Relaxed structures from a DFT study of cleavage through a sheet of Ge on Al sites in the (10-10) plane of AlN (P63mc); wurtzite structure, 1.62 Ge per nm² or 1 per 4 primitive cells of the plane, neutral cell, cut between atomic planes 1.79 Å apart, with Al and N outermost on both sides

They can include metastable forms, forms that only their symmetry keeps from distorting, and reference structures, such as a clean host or a free molecule. Many lattices were held, and may come from another functional. Learned potentials proposed many of the starting structures, and made any amorphous part.

A slab (31 Al, 1 Ge and 32 N atoms), relaxed in r2SCAN with the first 16 atoms held:
64
Lattice="6.2097 -4.9754 0 6.2097 4.9754 0 0 0 21.5" pbc="T T F"
N 6.209 -4.375 9.835
Al 3.104 -2.476 9.835
Al 6.209 -2.476 9.835
Al 9.314 -2.476 9.835
N 3.104 0.6 9.835
N 6.209 0.6 9.835
N 9.314 0.6 9.835
Al 6.209 2.499 9.835
Al 6.209 -4.964 11.628
N 3.104 -1.887 11.628
N 6.209 -1.887 11.628
N 9.314 -1.887 11.628
Al 3.104 0.011 11.628
Al 6.209 0.011 11.628
Al 9.314 0.011 11.628
N 6.209 3.088 11.628
N 3.104 -2.383 6.317
N 6.21 -2.383 6.317
N 9.314 -2.381 6.318
N 6.209 2.594 6.318
Al 6.209 -4.111 6.568
Al 3.104 0.865 6.566
Al 6.209 0.865 6.566
Al 9.314 0.864 6.568
Al 4.657 -1.792 7.03
Al 7.761 -1.791 7.032
Al 4.657 3.185 7.032
Al 7.762 3.185 7.032
N 1.553 0.101 7.106
N 4.657 0.101 7.103
N 7.761 0.101 7.106
N 10.866 0.101 7.106
N 4.657 -1.897 8.989
N 7.762 -1.897 8.991
Al 1.55 -0.026 9.019
Al 4.657 -0.027 9.015
Al 7.763 -0.026 9.019
Al 10.866 -0.025 9.02
N 4.657 3.079 8.994
N 7.761 3.079 8.991
Al 4.657 2.504 12.447
Al 4.657 -2.513 12.457
Al 7.749 -2.496 12.472
N 1.557 0.597 12.469
N 4.657 0.614 12.474
N 7.756 0.597 12.469
N 10.866 0.578 12.47
Al 7.774 2.48 12.472
N 4.657 -2.4 14.335
N 7.745 -2.417 14.394
Ge 4.657 0.619 14.42
Al 1.544 0.665 14.406
Al 7.769 0.665 14.406
Al 10.866 0.69 14.43
N 4.657 2.53 14.401
N 7.779 2.558 14.394
Al 9.29 -1.668 14.945
Al 6.233 3.307 14.945
N 6.21 -4.911 15.127
Al 3.138 -1.763 15.146
Al 6.175 -1.763 15.146
N 3.11 0.043 15.114
N 6.203 0.043 15.114
N 9.314 0.064 15.127

A slab (31 Al, 1 Ge and 32 N atoms), relaxed in r2SCAN with the first 16 atoms held:
64
Lattice="6.2097 -4.9754 0 6.2097 4.9754 0 0 0 21.5" pbc="T T F"
N 6.209 -4.375 9.835
Al 3.104 -2.476 9.835
Al 6.209 -2.476 9.835
Al 9.314 -2.476 9.835
N 3.104 0.6 9.835
N 6.209 0.6 9.835
N 9.314 0.6 9.835
Al 6.209 2.499 9.835
Al 6.209 -4.964 11.628
N 3.104 -1.887 11.628
N 6.209 -1.887 11.628
N 9.314 -1.887 11.628
Al 3.104 0.011 11.628
Al 6.209 0.011 11.628
Al 9.314 0.011 11.628
N 6.209 3.088 11.628
N 3.104 -2.384 6.314
N 6.209 -2.384 6.314
N 9.314 -2.384 6.314
N 6.209 2.591 6.315
Al 6.209 -4.113 6.568
Al 3.104 0.863 6.568
Al 6.209 0.863 6.569
Al 9.314 0.863 6.568
Al 4.657 -1.793 7.03
Al 7.762 -1.793 7.03
Al 4.657 3.183 7.03
Al 7.762 3.183 7.03
N 1.552 0.099 7.105
N 4.657 0.099 7.105
N 7.762 0.099 7.105
N 10.866 0.099 7.105
N 4.657 -1.899 8.987
N 7.762 -1.899 8.987
Al 1.552 -0.028 9.019
Al 4.657 -0.029 9.019
Al 7.762 -0.029 9.019
Al 10.867 -0.028 9.019
N 4.657 3.077 8.989
N 7.762 3.077 8.989
Al 4.674 -2.49 12.494
Al 7.745 -2.49 12.494
N 1.553 0.6 12.494
N 4.656 0.596 12.506
N 7.763 0.596 12.506
N 10.865 0.6 12.494
Al 4.654 2.483 12.478
Al 7.764 2.483 12.478
N 4.664 -1.859 14.319
N 7.754 -1.859 14.319
Al 1.58 0.057 14.347
Al 10.839 0.057 14.347
N 4.654 3.138 14.315
N 7.765 3.138 14.315
Al 4.662 0.045 14.39
Al 7.757 0.045 14.39
Al 6.209 2.399 14.941
Al 3.107 2.392 14.962
Al 9.311 2.392 14.962
N 6.209 -4.328 15.055
N 3.107 0.641 15.145
N 9.312 0.641 15.145
N 6.209 0.655 15.131
Ge 6.209 -2.53 15.329

A slab (31 Al, 1 Ge and 32 N atoms, net moment 1 μB), relaxed in r2SCAN with the first 16 atoms held:
64
Lattice="6.2097 -4.9754 0 6.2097 4.9754 0 0 0 21.5" pbc="T T F"
N 6.209 -4.375 9.835
Al 3.104 -2.476 9.835
Al 6.209 -2.476 9.835
Al 9.314 -2.476 9.835
N 3.104 0.6 9.835
N 6.209 0.6 9.835
N 9.314 0.6 9.835
Al 6.209 2.499 9.835
Al 6.209 -4.964 11.628
N 3.104 -1.887 11.628
N 6.209 -1.887 11.628
N 9.314 -1.887 11.628
Al 3.104 0.011 11.628
Al 6.209 0.011 11.628
Al 9.314 0.011 11.628
N 6.209 3.088 11.628
N 3.104 -2.384 6.317
N 6.21 -2.384 6.317
N 9.314 -2.383 6.318
N 6.209 2.592 6.318
Al 6.209 -4.113 6.57
Al 3.104 0.864 6.567
Al 6.209 0.864 6.567
Al 9.314 0.863 6.57
Al 4.657 -1.793 7.03
Al 7.761 -1.792 7.032
Al 4.657 3.184 7.032
Al 7.762 3.183 7.032
N 1.553 0.1 7.106
N 4.657 0.099 7.103
N 7.761 0.1 7.106
N 10.866 0.099 7.107
N 4.657 -1.897 8.989
N 7.763 -1.897 8.991
Al 1.55 -0.027 9.02
Al 4.657 -0.027 9.015
Al 7.763 -0.027 9.02
Al 10.866 -0.025 9.021
N 4.657 3.079 8.994
N 7.761 3.078 8.991
Al 4.657 2.502 12.443
Al 4.657 -2.514 12.454
Al 7.746 -2.495 12.475
N 1.557 0.598 12.469
N 4.657 0.614 12.471
N 7.756 0.598 12.469
N 10.866 0.576 12.465
Al 7.777 2.481 12.475
N 4.657 -2.397 14.318
N 7.739 -2.415 14.4
Ge 4.657 0.616 14.417
Al 1.545 0.667 14.407
Al 7.769 0.667 14.407
Al 10.866 0.695 14.425
N 4.657 2.531 14.395
N 7.785 2.561 14.4
Al 9.29 -1.664 14.93
Al 6.233 3.311 14.93
N 6.208 -4.909 15.124
N 3.11 0.045 15.11
N 6.203 0.045 15.11
N 9.315 0.066 15.124
Al 3.153 -1.764 15.162
Al 6.16 -1.764 15.162

A slab (31 Al, 1 Ge and 32 N atoms, net moment 1 μB), relaxed in r2SCAN with the first 16 atoms held:
64
Lattice="6.2097 -4.9754 0 6.2097 4.9754 0 0 0 21.5" pbc="T T F"
N 6.209 -4.375 9.835
Al 3.104 -2.476 9.835
Al 6.209 -2.476 9.835
Al 9.314 -2.476 9.835
N 3.104 0.6 9.835
N 6.209 0.6 9.835
N 9.314 0.6 9.835
Al 6.209 2.499 9.835
Al 6.209 -4.964 11.628
N 3.104 -1.887 11.628
N 6.209 -1.887 11.628
N 9.314 -1.887 11.628
Al 3.104 0.011 11.628
Al 6.209 0.011 11.628
Al 9.314 0.011 11.628
N 6.209 3.088 11.628
N 3.104 -2.383 6.315
N 6.209 -2.383 6.314
N 9.314 -2.383 6.315
N 6.209 2.592 6.314
Al 6.209 -4.111 6.569
Al 3.104 0.864 6.569
Al 6.209 0.864 6.569
Al 9.314 0.864 6.569
Al 4.657 -1.792 7.03
Al 7.761 -1.792 7.03
Al 4.657 3.184 7.03
Al 7.761 3.184 7.03
N 1.552 0.1 7.106
N 4.657 0.1 7.105
N 7.761 0.1 7.105
N 10.866 0.1 7.106
N 4.657 -1.898 8.988
N 7.762 -1.898 8.988
Al 1.552 -0.028 9.019
Al 4.656 -0.028 9.019
Al 7.762 -0.028 9.019
Al 10.866 -0.028 9.019
N 4.657 3.077 8.989
N 7.761 3.077 8.989
Al 4.672 -2.49 12.492
Al 7.746 -2.49 12.492
N 1.553 0.599 12.495
N 4.656 0.595 12.505
N 7.763 0.595 12.505
N 10.865 0.599 12.495
Al 4.654 2.482 12.477
Al 7.764 2.482 12.477
N 4.669 -1.862 14.321
N 7.75 -1.862 14.321
Al 1.576 0.055 14.349
Al 10.842 0.055 14.349
N 4.653 3.136 14.314
N 7.765 3.136 14.314
Al 4.664 0.045 14.389
Al 7.755 0.045 14.389
Al 6.209 2.396 14.94
Al 3.107 2.388 14.958
Al 9.311 2.388 14.958
N 6.209 -4.342 15.073
N 3.107 0.638 15.143
N 9.312 0.638 15.143
N 6.209 0.653 15.133
Ge 6.209 -2.543 15.304

A periodic cell of the crystal with a sheet of the guest (31 Al, 1 Ge and 32 N atoms), relaxed in r2SCAN with its height free:
64
Lattice="6.2097 -4.9754 0 6.2097 4.9754 0 0 0 10.806" pbc="T T T"
N 3.109 -1.884 0.898
N 9.31 -1.884 0.898
Al 3.101 0.017 0.901
Al 6.21 0.049 0.925
Al 9.319 0.017 0.901
N 6.21 3.063 0.912
Al 6.21 4.955 0.918
N 6.21 -1.833 1.022
Al 4.645 -2.473 1.832
Al 7.775 -2.473 1.832
N 1.547 0.601 1.805
N 4.642 0.612 1.809
N 7.778 0.612 1.809
N 10.873 0.601 1.805
Al 4.651 2.502 1.809
Al 7.769 2.502 1.809
N 4.646 -1.888 3.62
N 7.773 -1.888 3.62
Al 1.552 0.016 3.606
Al 4.656 0.01 3.601
Al 7.763 0.01 3.601
Al 10.867 0.016 3.606
N 4.66 3.093 3.599
N 7.76 3.093 3.599
N 6.21 -4.372 4.507
Al 3.094 -2.477 4.503
Al 6.21 -2.473 4.504
Al 9.325 -2.477 4.503
N 3.106 0.601 4.503
N 6.21 0.6 4.499
N 9.314 0.601 4.503
Al 6.21 2.502 4.499
Al 6.21 -4.96 6.303
N 3.094 -1.886 6.287
N 6.21 -1.889 6.303
N 9.326 -1.886 6.287
Al 3.107 0.01 6.298
Al 6.21 0.013 6.297
Al 9.312 0.01 6.298
N 6.21 3.094 6.295
Al 4.642 -2.476 7.178
Al 7.778 -2.476 7.178
N 1.555 0.599 7.207
N 4.66 0.606 7.192
N 7.759 0.606 7.192
N 10.864 0.599 7.207
Al 4.66 2.498 7.192
Al 7.76 2.498 7.192
N 4.579 -1.844 8.949
N 7.84 -1.844 8.949
Al 1.57 -0.027 8.99
Al 4.646 0.045 8.993
Al 7.774 0.045 8.993
Al 10.849 -0.027 8.99
N 4.658 3.058 8.994
N 7.762 3.058 8.994
N 6.21 -4.51 9.902
Ge 6.21 -2.482 9.916
N 3.092 0.605 9.911
N 6.21 0.592 9.912
N 9.327 0.605 9.911
Al 3.117 2.496 9.909
Al 6.21 2.505 9.908
Al 9.302 2.496 9.909

A periodic cell of the crystal with a sheet of the guest (31 Al, 1 Ge and 32 N atoms, net moment 1 μB), relaxed in r2SCAN with its height free:
64
Lattice="6.2097 -4.9754 0 6.2097 4.9754 0 0 0 10.7936" pbc="T T T"
N 3.091 -1.879 0.901
N 9.3 -1.872 0.881
Al 3.088 0.02 0.894
Al 9.306 0.022 0.889
Al 6.191 0.078 0.919
N 6.201 3.069 0.903
Al 6.196 4.957 0.904
N 6.146 -1.788 1.03
Al 4.616 -2.465 1.835
Al 7.744 -2.47 1.779
N 1.531 0.601 1.793
N 4.622 0.632 1.802
N 7.766 0.62 1.801
N 10.861 0.61 1.793
Al 4.634 2.516 1.794
Al 7.757 2.508 1.808
N 4.636 -1.883 3.619
N 7.763 -1.889 3.586
Al 1.546 0.019 3.594
Al 4.647 0.015 3.588
Al 7.758 0.011 3.587
Al 10.861 0.02 3.592
N 4.657 3.099 3.584
N 7.759 3.096 3.603
N 6.203 -4.371 4.494
Al 3.096 -2.474 4.512
Al 6.205 -2.472 4.482
Al 9.318 -2.476 4.473
N 3.099 0.601 4.494
N 6.202 0.602 4.484
N 9.308 0.604 4.49
Al 6.204 2.503 4.489
Al 6.208 -4.965 6.288
N 3.122 -1.885 6.31
N 6.216 -1.89 6.277
N 9.336 -1.892 6.257
Al 3.112 0.01 6.289
Al 6.213 0.01 6.278
Al 9.314 0.008 6.279
N 6.212 3.089 6.288
Al 7.784 -2.474 7.135
Al 4.682 -2.486 7.197
N 1.555 0.6 7.189
N 4.666 0.582 7.193
N 7.762 0.619 7.161
N 10.863 0.594 7.188
Al 4.66 2.483 7.18
Al 7.769 2.502 7.179
N 7.852 -1.802 8.868
N 4.734 -1.908 9.025
Al 1.567 -0.03 8.972
Al 4.686 0.018 8.999
Al 10.83 -0.043 8.963
Al 7.776 0.069 8.963
N 4.647 3.043 8.976
N 7.796 3.059 8.982
N 6.178 -4.539 9.862
Al 3.135 -2.48 9.907
Al 9.296 -2.492 9.883
N 3.105 0.578 9.88
N 6.226 0.612 9.897
N 9.326 0.609 9.889
Al 6.215 2.516 9.886
Ge 6.355 -2.533 9.969
